Simulation summary

Calculations on a W atom (in F4W; bonded to 4 F, and to 3 Ge of the surface) of the adsorbed product of the step WF5* → WF4* + F* (earlier: WF6 dissociates at its bond to F) on pristine p(2×2)-reconstructed Ge(100) with buckled dimers (coverage 0.78 per nm²) with r2SCAN on r2SCAN+rVV10 geometries (remark: the product may have lower forms) yield a net Bader charge of the tungsten atom in the ground state of 2.30 e.

With DFT (r2SCAN), we obtain for interstitial W in amorphous SiO₂ (charge 0, mean over cells) (remark: a learned potential made the glass) a Bader charge on the tungsten (W) atom at the migration transition state of 0.95 e, a total magnetization at the diffusion saddle point of 1.5 μB, a nearest-neighbor distance of W at the transition state of migration of 1.90 Å and an E_strain of the glass (transition state of migration) of 8.43 eV.

With DFT (r2SCAN), we obtain for an interstitial W atom in borosilicate glass with a B:Si ratio of 4:15 (charge 0, mean over cells) (remark: the glass is a bond-switching model) a Bader net charge qB of W at the initial site of the migration path of 1.42 e, a net spin moment at the start of migration of 1 μB, a nearest-neighbour distance of W in the initial state of migration of 1.85 Å and a glass strain energy at the initial minimum of the migration path of 11.79 eV.

With r2SCAN on r2SCAN+rVV10 geometries, we obtain for a surface W atom (bonded to 10 W, and to B of the adsorbate; level with the adsorbate-free surface's top heavy atom) beside the adsorbed product of the step B2H6 → H* + B2H5* (B2H6 dissociates at its B-H bond) on adsorbate-free W (110) facet (coverage 0.88 per nm²) (remark: the product may have lower forms) a net Bader charge of the tungsten atom in the ground state of 0.14 e and a final-state Bader charge of W, including the core-hole charge of -0.46 e.

With DFT (r2SCAN), we obtain for a W atom (bonded to 2 O at 2.10 to 2.18 Å and 8 W at 2.66 to 3.21 Å; bonded to the added O; in the electrode's outer plane) at interstitial O (1.2 Å outside the electrode's outer plane) in a stack of amorphous SiO₂ film with W(110) top and bottom electrodes and 1.8 × 10¹⁴ cm⁻² of extra oxygen (remark: one small model of the interface; the stack has a lower, rebuilt form) a ground-state net Bader charge on the tungsten atom of 0.63 e.

Calculations on the W_Hf–Ba_Hf center in m-HfO₂ (charge 0, atom: W with 7 O at 1.84 to 2.32 Å, part of the defect) with DFT (r2SCAN) yield a net Bader charge on W in the ground state of 3.02 e.

With DFT (r2SCAN), we obtain for an extra W atom in amorphous phosphosilicate with eight Si per P (charge +3, mean over cells' lowest sites) (remark: the glass is a bond-switching model) a Bader charge of W of 2.23 e and a spin moment of the whole cell (N↑ − N↓) of 2.3 μB.

Calculations on P on Se's site next to Re on W's site in 2H-WSe2 in P63/mmc (2H polytype, at the measured lattice, charge 0) with DFT (r2SCAN) yield a W Bader charge (mean of 2 atoms, 4.2 Å from defect centre) of 1.10 e.